* Se4SnV in P2/m, uniaxial [001] strain of +1.2%: PBE+D3(BJ) average volume per atom 22.5 Å3/atom
* C3ScTl3 in P63/mmc: PET-OMat-S (machine-learned potential) elastic stiffness constant C44 27.42 GPa
* Ge2O8SiZr in Immm: DFT (PBE) average volume per atom 10.2 Å3/atom
* Hf3Si4W in Pmm2: DFT (PBE) average volume per atom 17.2 Å3/atom